Calculated properties

formula  symmetry  case  theory  remark  result
BeSiAsP  I2₁2₁2₁  -  r²SCAN  signs depend on the cell's orientation  nonlinear optical coefficient d14 23.9 pm/V
TiPr₂O₅  Pnma  absolute temperature 300 K  r²SCAN  -  median vg of heat-carrying phonons along the direction of lowest κ 2.6 km s⁻¹; median τph (heat carriers, lowest-κ direction) 23 ps
Zn₃CdO₄  Pmn2₁  n-type conduction  r2SCAN with spin–orbit coupling  The undoped crystal's own electrons and holes change the coefficient by 10 μV/K or more up to 10¹⁸ per cm³ at 900 K, and the second set's often at heavier doping and lower temperature too. Those values hang on the gap, and on giving electrons and holes the same relaxation time. r2SCAN usually makes a gap too narrow. HSE06 gives these bands a gap of 1.98 eV  (PF/τ)_max (300 K) 1.5 ×10¹⁰ W/(m K² s); (PF/τ)_max (600 K) 4.2 ×10¹⁰ W/(m K² s); (PF/τ)_max (900 K) 7.8 ×10¹⁰ W/(m K² s)
Y2Ni2O7  Fd-3m  -  r2SCAN+U  -  first-neighbor distance r(Ni–O) 1.90 Å; first-neighbor distance r(Y–O) 2.12 Å
NbAgCs₂S₄  Fddd  p-type carriers  r2SCAN with spin–orbit coupling  -  thermoelectric power at 300 K and a carrier density of 1e+18 cm⁻³ 695 μV/K; thermoelectric power at 300 K and a carrier density of 1e+19 cm⁻³ 497 μV/K; thermoelectric power at 300 K and a carrier density of 1e+20 cm⁻³ 300 μV/K; thermoelectric power at 300 K and a carrier density of 1e+21 cm⁻³ 107 μV/K
ZnCdMg₂Se₄  I4̄2m  -  r2SCAN+rVV10 and r2SCAN  -  elastic stiffness constant C11 70.6 GPa; elastic stiffness constant C12 48.8 GPa; elastic stiffness constant C13 48.1 GPa; elastic stiffness constant C33 68.0 GPa; elastic stiffness constant C44 26.9 GPa; elastic stiffness constant C66 27.5 GPa
gallium vanadate  Cmcm  n-type conduction  HSE06 with spin–orbit coupling  -  thermoelectric power at 300 K and a carrier density of 1e+18 cm⁻³ -742 μV/K; thermoelectric power at 300 K and a carrier density of 1e+19 cm⁻³ -543 μV/K; thermoelectric power at 300 K and a carrier density of 1e+20 cm⁻³ -348 μV/K; thermoelectric power at 300 K and a carrier density of 1e+21 cm⁻³ -181 μV/K
YSF  R-3m  at 600 K  r²SCAN  -  cubic force at classical thermal amplitudes (% of harmonic) 25; 100 × τ_4ph⁻¹/τ_total⁻¹ for heat-carrying modes 14; Wigner coherence term as a percentage of total κL 11